Formula  Space group  Case  Method  Result
Y$_{2}$Ni$_{2}$Sn  Immm  -  r²SCAN  net magnetic moment μ 0.00 μ_B/atom
CuMg2AlTe4  I-42m  temperature: 300, mass of: Te, mass: 79.0  Boltzmann equation in r²SCAN, with Te's mass set to 79  off-diagonal share of the phonon thermal conductivity at 300 K from r2SCAN Boltzmann transport with one atomic species assigned a different mass 1.39 %; 4-phonon to total scattering rate ratio τ$_{4ph}$⁻¹/τ$_{tot}$⁻¹ for heat-carrying modes with one element's mass rescaled (phonon BTE, r2SCAN, 300 K) 18.4 %; mean free path Λ$_{50}$ at which the normalized cumulative κ$_{lat}$ reaches 0.5 (r²SCAN BTE, one element's mass modified, T = 300 K) 132.0 nm; κ$_{ph}$,a (300 K, r2SCAN BTE, modified mass for one atomic species) 6.76 W/mK; b-axis lattice thermal conductivity at 300 K (BTE, r2SCAN) with the atomic mass of one element changed 6.76 W/mK; c-axis lattice thermal conductivity at 300 K from the Boltzmann transport equation in r2SCAN with the atomic mass of one element altered 6.21 W/mK
Zn$_{4}$Se$_{3}$S  R3m  -  r²SCAN+rVV10  formation energy -0.85 eV/atom
SrPt$_{3}$As  P4mm  -  r²SCAN  density 12.83 g cm⁻³; E$_{compound}$ − E$_{competing}$ phases 27 meV/atom; E$_{coh}$ 5.12 eV/atom; Fermi-level density of states 0.62 per eV per atom